DFT results

Q: What does DFT (r2SCAN) give for ceria (CeO2)?
A: The average Bader charge of Ce is 2.40 e and the average Bader charge of O is -1.20 e.

Q: What does DFT (r2SCAN) give for MnFeIrAl (F-43m)?
A: The average Bader charge of Mn is 0.71 e, the average Bader charge of Fe is -0.20 e, the average Bader charge of Ir is -2.50 e and the average Bader charge of Al is 1.99 e.